DFT results

| crystal | case | theory | remark | result |
|---|---|---|---|---|
| SiMe2(NMe2)2 adsorbed on amorphous HfO2 with 6.7 F per nm² | adsorbed without dissociation, 0.84/nm² | r2SCAN+rVV10 | not checked against measurements; one small patch, and a learned potential made the glass; the surface is metastable, as it has a lower form | adsorption energy E<sub>ads</sub> (negative = exothermic) -2.00 eV |
| an extra Zn atom in amorphous Ta40W35Si25 | relaxed from the largest voids, mean over sites | r²SCAN | this method missed its lab check; a learned potential made the glass; other atoms move most in some hops; some hops don't start from their lowest state; the glass settled further at some sites; single hops understate the barrier to diffusion | lowest hopping barrier (single jump) 1.24 eV; E<sub>sol</sub> at the saddle point of the easiest hop, referenced to bulk Zn 2.01 eV |